Calculated properties

At the v2-sregTM level, the (010) surface of Sc6Te3SeS2 (C2/m) (5.8 Å film) shows a density of states N(E) averaged over approximately E_F ± 0.2 eV of 0.716 states/eV per atom.
According to r²SCAN+rVV10, the (100) surface of AgIn8 (I4/mmm) (4.9 Å film) (remark: doubtful) has a density of states N(E) averaged over approximately E_F ± 0.2 eV of 0.726 states/eV per atom.
At the MS0 level, a tetragonal YC₂(001) slab (15.4-Å-thick slab) shows a density of states N(E) averaged over approximately E_F ± 0.2 eV of 0.308 states/eV per atom.
According to r²SCAN+SOC, tetragonal FePt₂Au (P4/mmm, tetragonal) has a density of states N(E) averaged over approximately E_F ± 0.2 eV of 0.616 states/eV per atom, a largest on-site spin moment of 3.275 μB and a largest magnitude of the atomic orbital moment μ_L of 0.058 μB.